Calculated properties

Compound; Symmetry; Functional; Remark; Energy of mixing from Ti2TaVO8 and Ru2TaVO8 in the Imm2 structure [meV/atom]
O8RuTaTiV; Imm2; LDA; doubtful: it includes the strain energy of another functional's geometry; 26.10